Computed values

one Pd atom on defective free-standing monolayer 1H-MoS$_2$ (a single V_S in the upper face) under 4% biaxial tension, landing site for approach from below / r2SCAN+rVV10 / Bader charge of Pd 0.23 e / Hirshfeld moment of Pd 0.00 μB / net spin moment 0 μB / shortest Pd-S distance 2.32 Å / shortest Pd-Mo distance 2.68 Å